DFT results

WC gives B3PAsSb (space group P3m1) (remark: doubtful: it includes the strain energy of another functional's geometry) a ΔE_f of 0.06 eV per atom. DFT (LDA) predicts that Pt5PdSi3 (space group Amm2) (remark: doubtful: it includes the strain energy of another functional's geometry) has a ΔE_f of -0.67 eV per atom. DFT (LDA) predicts that Cs3TeO3F3 (space group R3) (remark: doubtful: it includes the strain energy of another functional's geometry) has a ΔE_f of -2.24 eV per atom. DFT (r2SCAN) gives Nb4CuGa (space group I422) a ΔE_f of -0.14 eV per atom. r2SCAN+rVV10 predicts that CdZn4STe4 (space group Imm2) has a ΔE_f of -0.60 eV per atom. MACE-MPA-0 (machine-learned potential) gives VFeIrPt (space group Pmmm) a ΔE_f of -0.41 eV per atom. DFT-PBEsol predicts that NiPd2In3 (space group P-3m1) has a ΔE_f of -0.37 eV per atom. vdW-DF-cx predicts that CoPtNi2N (space group P4/mmm) (remark: not the ground state; doubtful: it includes the strain energy of another functional's geometry) has a ΔE_f of -0.13 eV per atom. DFT (r2SCAN) predicts that NbV2S3 (space group R32) has a ΔE_f of -1.01 eV per atom. DFT-PBEsol predicts that TaNbAsBi (space group Pmm2) has a ΔE_f of -0.09 eV per atom. hybrid DFT (HSE06) predicts that AuSnSb (space group P3m1) has a ΔE_f of -0.03 eV per atom. revTPSS gives wolframite-type ScNbO4 (remark: doubtful: it includes the strain energy of another functional's geometry) a ΔE_f of -2.95 eV per atom. PET-OMat-S (machine-learned potential) predicts that In2PSb (space group C2/m) has a ΔE_f of 0.02 eV per atom. hybrid DFT (HSE06) predicts that HfMoSe2Te2 (space group P-6m2) (remark: doubtful: it includes the strain energy of another functional's geometry) has a ΔE_f of -0.59 eV per atom. PET-OMAD-S (machine-learned potential) gives Y2S2Te (space group Immm) a ΔE_f of -1.90 eV per atom. hybrid DFT (HSE06) predicts that TiMoP2 (space group P-3m1) has a ΔE_f of -0.95 eV per atom. SevenNet-l3i5 (machine-learned potential) gives Mg2SnO4 (space group P-3m1) a ΔE_f of -2.07 eV per atom. DFT (r2SCAN) predicts that ScAgSSe (space group Cm) has a ΔE_f of -1.35 eV per atom. DFT-PBEsol predicts that K3Al2GaSb3H3 (space group Cm) has a ΔE_f of -0.32 eV per atom. DFT (LDA) gives Al3NPAs (space group Imm2) (remark: doubtful: it includes the strain energy of another functional's geometry) a ΔE_f of -0.65 eV per atom. DFT (r2SCAN) gives Nb2NiAl3 (space group R-3m) a ΔE_f of -0.57 eV per atom. LAK predicts that HfRuSi (space group Pnma) (remark: doubtful: it includes the strain energy of another functional's geometry) has a ΔE_f of -0.95 eV per atom. DFT-PBEsol predicts that Ba2IrZnN (space group P4/mmm) has a ΔE_f of -0.44 eV per atom. DFT (LDA) gives CaInAlCl4F2 (space group C2) a ΔE_f of -2.39 eV per atom. hybrid DFT (HSE06) gives Cu2GeTe3 (space group P31m) (remark: doubtful: it includes the strain energy of another functional's geometry) a ΔE_f of -0.11 eV per atom. As measured, Cu2GeTe3 (phase not stated) has a formation enthalpy of -92 kJ/mol (298 K, EMF). PET-OMat-S (machine-learned potential) gives wurtz-stannite Ag2CdSiS4 a ΔE_f of -0.47 eV per atom. r2SCAN+rVV10 gives Lu2AlInO6 (space group P2_1/c) a ΔE_f of -3.25 eV per atom. SCAN+rVV10 gives CsH2I (space group Pmmn) a ΔE_f of -0.95 eV per atom. MS0 gives In3SbAs2 (space group I-4m2) a ΔE_f of -0.20 eV per atom. WC gives PdPt5Cu2 (space group I4/mmm) (remark: doubtful: it includes the strain energy of another functional's geometry) a ΔE_f of -0.09 eV per atom. r2SCAN+rVV10 gives Sc3In2GaN6 (space group P-3m1) a ΔE_f of -1.14 eV per atom. hybrid DFT (HSE06) predicts that EuMg2Au (space group Cmcm) has a ΔE_f of -0.49 eV per atom.